Within r2SCAN+rVV10, CdGaBrCl4 (space group C2/m) is found to have a valence-band separation Ev1 − Ev2 of 0.04 eV.
NdBi2O4I (space group P4/mmm, no. 123) was studied in r²SCAN, where its elastic constant C11 equals 159 GPa, its elastic constant C12 equals 75.5 GPa, its elastic constant C13 equals 32.3 GPa, its elastic constant C33 equals 79.1 GPa, its elastic constant C44 equals 24.6 GPa and its elastic constant C66 equals 72.6 GPa.
Within r2SCAN with spin–orbit coupling, Hf2O(AsO4)2 (space group C2/m, no. 12) is found to have a SOC-induced valence-band spin splitting of 0.00 meV, a valence-band spin-splitting coefficient α of 0.00 eV Å, a SOC-induced conduction-band spin splitting of 0.00 meV and a spin-splitting parameter α of the conduction band of 0.00 eV Å.
CeHBr2 (space group R3m, no. 160) was studied in r2SCAN+rVV10, where its ∂Eg/∂p equals -9.3 meV/GPa, its calculated slope of Eg versus the natural logarithm of volume equals 0.21 eV, its calculated rate of change of the minimum vertical gap with the natural logarithm of volume equals 0.21 eV, its d ln M/d ln V equals 0.03 and its bulk modulus equals 22.0 GPa.
Within r²SCAN, Sr2Au4Al3Ge (space group P-4m2) is found to have a ⟨V_Bader⟩(Sr) of 18.6 Å³, a ⟨V_Bader⟩(Au) of 31.4 Å³, a ⟨V_Bader⟩(Al) of 10.1 Å³ and a ⟨V_Bader⟩(Ge) of 19.7 Å³.
Pt5TlSi (space group P4/mmm, no. 123) was studied in r²SCAN, where its modulus of rigidity equals 60.5 GPa, its Young modulus equals 165 GPa, its Poisson ratio equals 0.37, its mass density equals 17.6 g/cc, its bulk modulus equals 206 GPa and its elastic anisotropy (universal index) equals 0.79.
KNd(SO4)2·H2O (space group P21/c, no. 14) was studied in r²SCAN, where its conduction-band effective mass equals 0.79 mₑ.
CaCu5Al7 (space group Imm2) was studied in r²SCAN, where its shortest Cu–Al bond length equals 2.50 angstrom, its minimum Cu–Cu interatomic distance equals 2.53 angstrom, its minimum Al–Al interatomic distance equals 2.63 angstrom and its shortest Ca–Al bond length equals 2.98 angstrom.